Computed values

Compound & Symmetry & Theory & Remark & Result \\
\hline
Na2SrMgBi2 & P-4m2, tetragonal & MACE-MPA-0 (machine-learned potential) & without LO-TO splitting & highest Γ-point phonon frequency 174 cm-1 \\
CsRb2TeF & P4/mmm, tetragonal & PBEsol+D3 & - & heat of formation -1.91 eV atom⁻¹ \\
K2NiF4-type Rb2ZnF4 & I4/mmm, tetragonal & r2SCAN+D4+SOC & - & volume per atom 16.5 Å³ per atom \\
Al5P2As2Sb & I-4m2 & DFT-PBEsol & - & heat of formation -0.39 eV atom⁻¹ \\